Calculated properties

When monoclinic Ga4In2As5P (Cm) is calculated with LDA (remark: doubtful: it includes the strain energy of another functional's geometry), the mixing energy relative to InGa2P3 and InGa2As3 in the Cm structure is 2.365 meV per atom.